Simulation summary

MoAs2 (molybdenum arsenide) in C2/m, +3.6% biaxial strain in the (001) plane by HSE06 -> DOS within ~0.2 eV of EF 0.325 states/eV per atom
Ti2Mn2Pt2AlGe in P-4m2 by HSE06 -> DOS within ~0.2 eV of EF 0.124 states/eV per atom, spin polarisation near the Fermi level 88.35 %, max. atomic spin moment ms 0.870 Bohr magnetons
CrPd2Cu6 in C2/m by PBEsol -> DOS within ~0.2 eV of EF 0.499 states/eV per atom, spin polarisation near the Fermi level 27.47 %, max. atomic spin moment ms 2.923 Bohr magnetons
NiAg2CuIn2 intermetallic in P3m1, -4.5% biaxial strain in the (0001) plane by HSE06 -> DOS within ~0.2 eV of EF 0.227 states/eV per atom
Cd2SeTe in P4/nmm, +3% uniaxial strain along [100] by PBEsol -> DOS within ~0.2 eV of EF 0.345 states/eV per atom, E_strained − E_unstrained 3.610 meV per atom, uniaxial stress σ (positive in tension) 1.543 GPa
WMn4 intermetallic in I4/m by r2SCAN (remark: doubtful) -> DOS within ~0.2 eV of EF 0.968 states/eV per atom
ZrTaS2Te2 in P3m1, -1.2% uniaxial strain along [1-100] by r2SCAN+D3(BJ) -> DOS within ~0.2 eV of EF 0.550 states/eV per atom, E_strained − E_unstrained 0.903 meV per atom, uniaxial stress σ (positive in tension) -0.974 GPa
Ti2Sn intermetallic in P6_3/mmc, +3.6% shear strain between [1-100] and [0001] by PBEsol (remark: doubtful: the average over energy may be far from the value at the Fermi level itself, and can even change the other way) -> DOS within ~0.2 eV of EF 0.618 states/eV per atom
In3As2Sb in P-3m1, +2.4% uniaxial strain along [0001] by r2SCAN+D3(BJ) -> DOS within ~0.2 eV of EF 0.446 states/eV per atom
HfTiVS6 (hafnium titanium vanadium sulfide) in P312 by vdW-DF-C09 -> DOS within ~0.2 eV of EF 0.507 states/eV per atom, spin polarisation near the Fermi level 75.85 %, max. atomic spin moment ms 0.945 Bohr magnetons
WCu7 in Fm-3m, on the lattice of WCo7 by rVV10 -> DOS within ~0.2 eV of EF 0.978 states/eV per atom, max. atomic spin moment ms 0.000 Bohr magnetons
Nb4W2Mo3 in P-3m1, -0.5% biaxial strain in the (0001) plane by PBEsol (remark: doubtful) -> DOS within ~0.2 eV of EF 0.551 states/eV per atom
TiRhCo2 intermetallic in P4/mmm by mBEEF (remark: doubtful: a missing or small moment may come from starting with too little spin, or none) -> DOS within ~0.2 eV of EF 0.862 states/eV per atom, Fermi-surface average of vF 3.281 10⁵ m/s
ScNi4Zn intermetallic in F-43m, +1.5% biaxial strain in the (001) plane by PBEsol -> DOS within ~0.2 eV of EF 0.654 states/eV per atom, E_strained − E_unstrained 4.245 meV per atom, average in-plane stress (tensile positive) 3.596 GPa
LuZnSn in P63/mmc by PBEsol -> DOS within ~0.2 eV of EF 0.416 states/eV per atom
TiCr5In2 intermetallic in P-4m2 by PBEsol -> DOS within ~0.2 eV of EF 0.781 states/eV per atom